RPBE gives Pt/Ru(0001) (ε = −1.5%, T = 300 °C, p = 3000 Pa) (remark: counted from water less hydrogen) a ΔE_O of 2.37 eV. PBE predicts that Os(0001) with a lattice strain of +1% (150 °C, 1000 Pa) (remark: counted from water less hydrogen) has a ΔE_O of -0.13 eV. RPBE gives Cu(111) with a lattice strain of −1% (150 °C, 10000 Pa) (remark: counted from water less hydrogen) a ΔE_O of 1.10 eV.